Calculated properties

Al₄Ni₃Sc₄Si₄ (space group #139)
functional: GGA-PBE
density: 3.93 g/cm³
energy above competing phases: 93 meV/atom
cohesive energy: 4.83 eV/atom
states at Fermi level: 0.58 per eV per atom